{"formula": "unpassivated clean InSb(110) surface", "case": "neutral Zn atom on In's site, 1.80 nm² surface cell", "xc": "r²SCAN+rVV10", "Bader partial charge on zinc in the outermost atomic layer [e]": 0.30, "Bader charge of Zn in the second atomic layer [e]": 0.32, "q_Bader(Zn), third atomic layer [e]": 0.34, "zinc Bader charge, fourth atomic layer [e]": 0.36, "q(Zn) from Bader partitioning, layer 6 [e]": 0.36}